Calculated properties

Task: estimate the transition-state theory on r2SCAN+rVV10 result for tricarbonyl(trimethylenemethane)ruthenium adsorbed on a full inhibitor layer of iodoethane (bound by EtI → C2H5* + I*; 1.7 per nm²) on bare TiN(100) (1.78 nm² cell, gas at 10 Pa) (remark: not checked against measurements; its electronic state is in doubt; with estimated vibrations).
Answer: log10 of the equilibrium fractional coverage by the intact molecule, ignoring reactions (250 °C) -1.5

Task: estimate the transition-state theory on r2SCAN+rVV10 result for HfCl4 adsorbed on a full inhibitor layer of aniline (bound by aniline → C6H6N* + ½ H2; 3.7 per nm²), less one molecule per cell, on Cu (110), bare (10 Pa gas pressure, 1.08 nm² cell) (remark: not checked against measurements; with estimated vibrations).
Answer: log10 of the equilibrium fractional coverage by the intact molecule, ignoring reactions (250 °C) 0.0

Q: What does transition-state theory on rev-vdW-DF2//r2SCAN+rVV10 give for MoF6 adsorbed on Si$_{0.5}$Ge$_{0.5}$(100) terminated with OH on the Si atom and H on the Ge atom of every dimer, on alternate sides of the row (10 Pa gas pressure, 1.22 nm² cell) (remark: not checked against measurements; an electron probably moves on adsorption; one random arrangement of the alloy)?
A: The log10 of the equilibrium fractional coverage by the intact molecule, ignoring reactions (250 °C) is -3.4.

Q: What does transition-state theory on rev-vdW-DF2//r2SCAN+rVV10 give for tetrakis(dimethylamido)hafnium adsorbed on a full inhibitor layer of 1,2-ethanedithiol (bound by ethanedithiol + NH2* → C2H5S2* + NH3; 3.4 per nm²), less one molecule per cell, on amorphous Si$_{3}$N$_{4}$, surface groups: 4.3 NH$_{2}$/nm² + 4.3 NH/nm² (10 Pa gas pressure, 1.16 nm² cell) (remark: not checked against measurements; one patch of a glass that a learned potential made; the reference layer relaxed to a lower form; the slab has a lower form; with estimated vibrations)?
A: The log10 of the equilibrium fractional coverage by the intact molecule, ignoring reactions (250 °C) is -9.4.

Q: What does transition-state theory on rev-vdW-DF2//r2SCAN+rVV10 give for MoCl5 adsorbed on a full inhibitor layer of butanethiol (bound by BuSH → C4H9S* + H*; 4.4 per nm²) on NiSi(010) without adsorbates, in the Pnma convention that takes b as the shortest axis (10 Pa gas pressure, 1.13 nm² cell) (remark: not checked against measurements; each molecule is taken to wait as the bound ion; the adsorbed precursor is ionized, so this holds only at about one per cell; the slab has a lower form; with estimated vibrations)?
A: The log10 of the equilibrium fractional coverage by the intact molecule, ignoring reactions (400 °C) is -4.1.

Task: estimate the transition-state theory on HSE06-D3(BJ)//r2SCAN+rVV10 result for H2O adsorbed on a full inhibitor layer of butylphosphonic acid (bound by BuPO3H2 → PC4H10O3* + H*; 2.8 per nm²) on wurtzite CoO(0001) with 5.7 bridging OH per nm² (a model of cobalt's native oxide) (1.40 nm² cell, gas at 10 Pa) (remark: r2SCAN+rVV10 missed its lab check on layers' densities and losses; includes a rearrangement of the surface).
Answer: log10 of the equilibrium fractional coverage by the intact molecule, ignoring reactions (250 °C) -9.5

Q: What does transition-state theory on rev-vdW-DF2//r2SCAN+rVV10 give for H2O adsorbed on a full inhibitor layer of benzotriazole (bound by benzotriazole + OH* → C6H4N3* + H2O; 4.2 per nm²) on a-HfO$_{2}$ (6.7 OH/nm²) (10 Pa gas pressure, 1.19 nm² cell) (remark: r2SCAN+rVV10 missed its lab check on layers' densities and losses; one patch of a glass that a learned potential made)?
A: The log10 of the equilibrium fractional coverage by the intact molecule, ignoring reactions (250 °C) is -3.9.

Task: estimate the transition-state theory on rev-vdW-DF2//r2SCAN+rVV10 result for (cyclopentadienyl)tris(dimethylamido)zirconium adsorbed on a full inhibitor layer of aniline (bound by aniline → C6H6N* + ½ H2; 2.7 per nm²), less one molecule per cell, on bare W(110) (1.48 nm² cell, gas at 10 Pa) (remark: not checked against measurements; with estimated vibrations).
Answer: log10 of the equilibrium fractional coverage by the intact molecule, ignoring reactions (250 °C) -5.3

Q: What does transition-state theory on r2SCAN+rVV10 give for triisobutylaluminium adsorbed on a full inhibitor layer of aniline (bound by aniline → C6H6N* + ½ H2; 2.6 per nm²), less one molecule per cell, on Mo (110), bare (10 Pa gas pressure, 1.54 nm² cell) (remark: not checked against measurements; with estimated vibrations)?
A: The log10 of the equilibrium fractional coverage by the intact molecule, ignoring reactions (250 °C) is 0.0.

Q: What does transition-state theory on r2SCAN+rVV10 give for tetrakis(ethylmethylamido)hafnium adsorbed on Ru(0001), with a full layer of H in fcc hollows (1.01 nm² cell, gas at 10 Pa) (remark: not checked against measurements; another reaction may be faster; crowded by its periodic images)?
A: The log10 of the equilibrium fractional coverage by the intact molecule, ignoring reactions (250 °C) is -4.1.

Task: estimate the transition-state theory on rev-vdW-DF2//r2SCAN+rVV10 result for MoOCl4 adsorbed on OCH$_{3}$-covered SiO$_{2}$(101) in the α-cristobalite phase with an areal density of 4.9 OCH$_{3}$/nm² (10 Pa gas pressure, 1.63 nm² cell) (remark: not checked against measurements).
Answer: log10 of the equilibrium fractional coverage by the intact molecule, ignoring reactions (250 °C) -9.4

Task: estimate the transition-state theory on optB88-vdW//r2SCAN+rVV10 result for tetrakis(dimethylamido)hafnium adsorbed on a full inhibitor layer of (dimethylamino)trimethylsilane (bound by SiMe3(NMe2) → SiC5H14N* + ½ H2; 1.9 per nm²), less one molecule per cell, on uncovered cubic TaN(100) in a distorted form (10 Pa gas pressure, 1.54 nm² cell) (remark: not checked against measurements; its electronic state is in doubt; the ideal slab's distortion is peculiar to this cell; with estimated vibrations).
Answer: log10 of the equilibrium fractional coverage by the intact molecule, ignoring reactions (250 °C) -7.5

Q: What does transition-state theory on HSE06-D3(BJ)//r2SCAN+rVV10 give for MoCl5 adsorbed on a full inhibitor layer of (dimethylamino)trimethylsilane (bound by SiMe3(NMe2) + H* → SiC3H9* + C2H7N; 3.4 per nm²), less one molecule per cell, on OH- and H-passivated Si(100)-(2×1) with one of each on every dimer and the OH groups lined up on a single side of the row (10 Pa gas pressure, 1.18 nm² cell) (remark: not checked against measurements; an electron may have moved between the precursor and the surface; its electronic state is in doubt; with estimated vibrations)?
A: The log10 of the equilibrium fractional coverage by the intact molecule, ignoring reactions (400 °C) is -4.8.

Q: What does transition-state theory on optB88-vdW//r2SCAN+rVV10 give for TiCl4 adsorbed on a full inhibitor layer of (dimethylamino)trimethylsilane (bound by SiMe3(NMe2) + H* → SiC3H9* + C2H7N; 3.4 per nm²), less one molecule per cell, on a-TiO$_{2}$ (4.1 OH/nm²) (10 Pa gas pressure, 1.46 nm² cell) (remark: not checked against measurements; it binds more strongly between the inhibitors; one patch of a glass that a learned potential made; rates may be too high at low temperature; with estimated vibrations)?
A: The log10 of the equilibrium fractional coverage by the intact molecule, ignoring reactions (250 °C) is -4.7.

Task: estimate the transition-state theory on rev-vdW-DF2//r2SCAN+rVV10 result for tetrakis(dimethylamido)hafnium adsorbed on a full inhibitor layer of aniline (bound by aniline + OH* → C6H6N* + H2O; 3.3 per nm²) on hydroxylated (0001) surface of hexagonal La$_{2}$O$_{3}$ with 10.0 OH groups per nm² (10 Pa gas pressure, 1.20 nm² cell) (remark: not checked against measurements; the slab has a lower form; the surface has many forms, and lower ones may exist; with estimated vibrations).
Answer: log10 of the equilibrium fractional coverage by the intact molecule, ignoring reactions (250 °C) -9.7

Task: estimate the transition-state theory on optB88-vdW//r2SCAN+rVV10 result for H2 adsorbed on a full inhibitor layer of acetic acid (bound by AcOH + OH* → C2H3O2* + H2O; 3.8 per nm²) on disordered RuO2 layer on Ru(0001), with 3.8 OH per nm² (a model of ruthenium's native oxide) (1.57 nm² cell, gas at 10 Pa) (remark: r2SCAN+rVV10 missed its lab check on layers' densities and losses; its electronic state is in doubt; one patch of a glass that a learned potential made).
Answer: log10 of the equilibrium fractional coverage by the intact molecule, ignoring reactions (250 °C) -9.8

Task: estimate the transition-state theory on rev-vdW-DF2//r2SCAN+rVV10 result for (1-ethyl-1,4-cyclohexadiene)(ethylbenzene)ruthenium adsorbed on a-Al$_{2}$O$_{3}$ with 7.2 F/nm² (10 Pa gas pressure, 1.11 nm² cell) (remark: not checked against measurements; one patch of a glass that a learned potential made; the slab has a lower form).
Answer: log10 of the equilibrium fractional coverage by the intact molecule, ignoring reactions (250 °C) -3.4

Task: estimate the transition-state theory on optB88-vdW//r2SCAN+rVV10 result for H2 adsorbed on amorphous WO3 with 4.1 OH per nm² (a model of tungsten's native oxide), carrying the product of O-H* + RuCp2 → O-Ru(C5H5)* + CpH (10 Pa gas pressure, 1.46 nm² cell) (remark: not checked against measurements; one patch of a glass that a learned potential made; the precursor's own reaction is doubtful).
Answer: log10 of the equilibrium fractional coverage by the intact molecule, ignoring reactions (250 °C) -6.7

Q: What does transition-state theory on optB88-vdW//r2SCAN+rVV10 give for Mo(CO)6 adsorbed on dimerized Ge(100)-(2×1) surface saturated with one H atom per dimer atom (10 Pa gas pressure, 1.28 nm² cell) (remark: not checked against measurements)?
A: The log10 of the equilibrium fractional coverage by the intact molecule, ignoring reactions (250 °C) is -8.3.

Task: estimate the transition-state theory on r2SCAN+rVV10 result for tetrakis(dimethylamido)hafnium adsorbed on a full inhibitor layer of aniline (bound by aniline → aniline*; 1.3 per nm²) on Ir (111), bare (10 Pa gas pressure, 1.59 nm² cell) (remark: not checked against measurements; with estimated vibrations).
Answer: log10 of the equilibrium fractional coverage by the intact molecule, ignoring reactions (250 °C) -3.0

Task: estimate the transition-state theory on optB88-vdW//r2SCAN+rVV10 result for tricarbonyl(trimethylenemethane)ruthenium adsorbed on a full inhibitor layer of aniline (bound by aniline + OH* → C6H6N* + H2O; 2.7 per nm²) on amorphous MoO3 with 4.1 OH per nm² (a model of molybdenum's native oxide) (1.46 nm² cell, gas at 10 Pa) (remark: not checked against measurements; one patch of a glass that a learned potential made; with estimated vibrations).
Answer: log10 of the equilibrium fractional coverage by the intact molecule, ignoring reactions (250 °C) -4.6